DFT (LDA) run on trigonal Ag₂SnH₆ (P3̄m1) finished: calculated bandgap = 0.00 eV
PBEsol+DMFT run on orthorhombic BaMnN₃ (Cmcm) finished: calculated bandgap = 0.00 eV